ZrSiO4 (I41/amd), Ir on Si's site by DFT-r2SCAN (remark: this charge state isn't settled) → nearest-neighbor Ir-O distance (charge state -1) 1.89 Å, iridium displacement from the lattice site in the -1 charge state 0.07 Å, nearest-neighbor Ir-O distance (charge state -3) 1.97 Å, iridium displacement from the lattice site in the -3 charge state 0.80 Å